{"compound": "CdZnSiO4", "space_group": "I212121, orthorhombic", "method": "GGA-PBEsol", "E_f [eV per atom]": -1.95}